| compound | symmetry | case | method | remark | result |
|---|---|---|---|---|---|
| tetragonal IrPd$_3$Cu$_4$ | P4/mmm | - | WC | - | density of states within about 0.2 eV of the Fermi level 0.995 states/eV per atom |
| monoclinic Ga$_2$InN$_2$Sb | Cm | - | r2SCAN | - | density of states within about 0.2 eV of the Fermi level 0.260 states/eV per atom |
| trigonal Nb$_2$Ru | P-3m1 | - | LDA | - | density of states within about 0.2 eV of the Fermi level 0.497 states/eV per atom |
| tetragonal Co$_2$CrTe$_4$ | P-42m | - | r²SCAN+rVV10 | not the ground state | density of states within about 0.2 eV of the Fermi level 0.771 states/eV per atom; spin polarisation near the Fermi level -1.78 %; largest spin moment on one atom 2.754 μB |
| tetragonal MoMnFeAl | P4mm | (100) plane strained biaxially by +3.6% | HSE06 | - | density of states within about 0.2 eV of the Fermi level 0.197 states/eV per atom; mean Fermi velocity 4.293 10⁵ m/s; energy relative to the unstrained cell 45.44 meV/atom; mean in-plane stress, positive in tension 15.34 GPa |
| cubic Pt$_7$Ga | Fm-3m | - | OFR2 | doubtful | density of states within about 0.2 eV of the Fermi level 1.171 states/eV per atom |
| Ga2NAs | P3m1 | +1% biaxial strain in the (0001) plane | r2SCAN | - | density of states within about 0.2 eV of the Fermi level 0.107 states/eV per atom; Drude plasma energy (mean over directions) 2.231 eV; Drude plasma energy (in the basal plane) 2.460 eV; Drude plasma energy (along c) 1.681 eV; resistivity times mean free path, ρλ (mean over directions) 54.82 10⁻¹⁶ Ω m²; resistivity times mean free path, ρλ (in the basal plane) 43.60 10⁻¹⁶ Ω m² |
| hexagonal dinickel germanide (Ni$_2$Ge) | P6$_3$/mmc | +1% biaxial strain parallel to (11-20), zero out-of-plane strain | vdW-DF3-opt1 | - | density of states within about 0.2 eV of the Fermi level 0.625 states/eV per atom |
| In2AlN2Sb | P3m1 | - | r2SCAN | doubtful | density of states within about 0.2 eV of the Fermi level 0.236 states/eV per atom |
| orthorhombic AuAg$_4$ | Immm | - | optB88-vdW | - | density of states within about 0.2 eV of the Fermi level 0.253 states/eV per atom |
| tetragonal Zr$_2$PdNi$_3$In$_2$ | P-4m2 | - | LAK | - | density of states within about 0.2 eV of the Fermi level 0.714 states/eV per atom |
| 1T-VSe2 | P-3m1 | -1% uniaxial strain along [0001] | r²SCAN+D3(BJ) | - | density of states within about 0.2 eV of the Fermi level 0.525 states/eV per atom; mean Fermi velocity 1.803 10⁵ m/s; spin polarisation near the Fermi level 83.56 %; largest spin moment on one atom 1.300 μB; energy relative to the unstrained cell 0.239 meV/atom; uniaxial stress, positive in tension -0.350 GPa |